First-principles data

monolayer WSSe (Se side down) on Mo(111) by r2SCAN+rVV10 with HSE06 band edges (remark: this method failed a lab check: a barrier's change between two contacts, against spectra) → electron Schottky barrier 0.725 eV, hole Schottky barrier 1.20 eV
Fm-3m TiN(100) on Fm-3m CaSe(100), fit 2 by r2SCAN+rVV10 with HSE06 band edges (remark: this method failed a lab check: a barrier's change between two metals on one substrate) → electron Schottky barrier 0.570 eV, hole Schottky barrier 2.28 eV
cubic ZrO2(110) on triclinic HfZrO4(001) [baddeleyite (001)] by r2SCAN+rVV10 → work of separation 2.03 J/m², shortest nearest-neighbor distance across the interface 1.94 Å, interface dipole Δ -1.34 eV
rhombohedral Al2O3(01-12) on a rhombohedral IrF3(01-12) substrate, fit 3 by r2SCAN+rVV10 with HSE06 band edges → valence band lineup (Al2O3 measured from IrF3) -2.24 eV, conduction band lineup (Al2O3 measured from IrF3) 2.72 eV
TiNBr/HfSeS bilayer by r2SCAN+rVV10 with HSE06 band edges → conduction band lineup (TiNBr measured from HfSeS) -0.620 eV
tetragonal Mo5Ge3(101) on rhombohedral ZnSnF6(01-12) by r2SCAN+rVV10 → shortest nearest-neighbor distance across the interface 2.03 Å, interface dipole Δ -1.71 eV
cubic ZnAl2O4(110) on cubic Si(110) by r2SCAN+rVV10 → work of separation 1.69 J/m², shortest nearest-neighbor distance across the interface 1.73 Å, interface dipole Δ -0.883 eV
cubic SrTe(100) on tetragonal Sr4As2O(001), fit 2 by r2SCAN+rVV10 → work of separation 0.391 J/m², shortest nearest-neighbor distance across the interface 3.29 Å, interface dipole Δ 0.290 eV
tetragonal AgTcO4(001) on HfO2(010) (Pbca) by r2SCAN+rVV10 → work of separation 1.58 J/m², shortest nearest-neighbor distance across the interface 2.11 Å, interface dipole Δ -0.362 eV
Ge/AlxGa1−xAs (x = 0.75) heterojunction, pseudomorphic on GaAs(110) by HSE06 + spin-orbit coupling (remark: this method failed a lab check: barrier for electrons) → conduction band lineup (Al0.75Ga0.25As measured from Ge) 0.151 eV
Fm-3m Au(111) on Pm-3m CsPbBr3(110), fit 3 by r2SCAN+rVV10 with HSE06 band edges (remark: this method failed a lab check: a barrier's change between two metals on one substrate) → hole Schottky barrier 0.404 eV
hexagonal Zr5Si3(10-10) on rock-salt ThP(100) by r2SCAN+rVV10 → work of separation 2.63 J/m², shortest nearest-neighbor distance across the interface 2.63 Å, interfacial contact potential 0.657 eV